Simulation summary

Calculations on Zr5Ru3 (space group P4/mmm) with MACE-MPA-0 (machine-learned potential) yield a volume of 18.8 Å^3/atom. With r2SCAN meta-GGA, we obtain for Cd4SSeTe2 (space group R3m) ((0001)-plane biaxial strain: +0.5%) (remark: without LO-TO splitting) a highest Γ-point phonon frequency of 266 cm-1.